When interstitial N2 in a-InGaZnO with In:Ga:Zn = 1:1:2 (relative to N2 gas with EF at the conduction band minimum, for a void-adjacent site whose q = 0 configuration is molecular N2 with neither N metal-bound) is calculated with HISS (remark: a learned potential made the glass; not checked against measurements; without dispersion; one site in one model), the formation energy (charge 0) is 0.86 eV.